Calculated properties

Crystal; Space group; System; Method; Result
tetragonal CsGdTe₄; P4/nbm; (100) surface plane, 13.5 Å thick film; r²SCAN; electron affinity 3.53 eV
tetragonal AgO₂Sr; P4/mmm; -; MACE-MPA-0 (machine-learned potential); bulk modulus 82 GPa
tetragonal AsCu₃S₄; I4̄2m; Co_Cu center (site 1 of 2), 1/15 substitution; LDA; density of states within about 0.4 eV of the Fermi level 0.375 states/eV per atom
two-layer pseudowollastonite (monocalcium silicate); -; Mg_Ca center (site 2 of 2), 1/6 substitution; HSE; "calculated widest gap near the Fermi level 6.367 eV; calculated gap between filled and empty levels 6.367 eV"